Calculated properties

Calculations on a P_S center in NbWSSe3 in No. 31 (1 in 4) with HSE06+D3(BJ) yield a DOS within ~0.4 eV of E_F of 0.290 states/eV per atom.

Calculations on Fe2PtB2 in No. 127 with r2SCAN+SOC yield a DOS within ~0.4 eV of E_F of 0.591 states/eV per atom, a max. atomic spin moment m_s of 2.710 μB and a magnitude of the largest atomic orbital magnetic moment of 0.047 μB.